First-principles data

SnO in Pmn21 (-1.5% biaxial strain in the (100) plane, other dimensions held) was studied in r²SCAN+D3(BJ), where its mean electron mass equals 0.33 m_e. Within r²SCAN+D3(BJ), C10H4N4S4 in P2_1/c (under 6 GPa) is found to have a mean electron mass of 2.14 m_e. C8H12 in C2/c (under 2 GPa) was studied in PBEsol+D3(BJ) (remark: doubtful), where its mean electron mass equals 1.31 m_e. Zr3Pt4P4 in I-42m was studied in PBEsol, where its mean electron mass equals 0.22 m_e. Within rVV10, C2N2S in Pbca (under biaxial strain of +2% in the (100) plane) is found to have a mean electron mass of 1.74 m_e. Within LAK, lutetium scandate in R3m is found to have a mean electron mass of 0.91 m_e. Within HSE06+D3, Hf2SnS5Se in P3m1 (under biaxial strain of +1.5% in the (0001) plane) is found to have a mean electron mass of 0.53 m_e. Within WC, hafnium oxide in P4_2/nmc is found to have a mean electron mass of 0.80 m_e. Within r2SCAN, Mg8SeTe7 in Fmm2 (under biaxial strain of +0.75% in the (100) plane) is found to have a mean electron mass of 0.21 m_e. Within r²SCAN+D3(BJ), Na2La2BiCl5 in I4/mmm is found to have a mean electron mass of 0.19 m_e. Within r2SCAN, LiAgBa2Te2F2 in P-4m2 is found to have a mean electron mass of 0.33 m_e. Within rev-vdW-DF2, WSSe in Pm (+1.5% [001] uniaxial strain) (remark: doubtful) is found to have a mean electron mass of 0.51 m_e.